crystal  space group  measured  theory  remark  calculated band gap [eV]
NaB3C  Pnma  -  r²SCAN  -  1.32
Zr2MnNiPt2Sb3  Imm2, no. 44  -  r²SCAN  -  0.00
Cu2TiTe3  Pmmn  -  r2SCANh  -  1.03
HgCdTe2  I-42d, no. 122  -  HSE06  -  0.69
TbAlB4  Cmmm, no. 65  -  r²SCAN  4f levels left out  0.00
Ag3Sc7O12  P-31m, no. 162  -  HSE06  -  3.94
CoTi4N3  P6_3/mmc, no. 194  -  r²SCAN  -  0.00
coesite (SiO2)  C2/c, no. 15  SiO2 (α-quartz, P3121): band gap 8.9 eV  GW (G₀W₀@r2SCAN)  -  9.54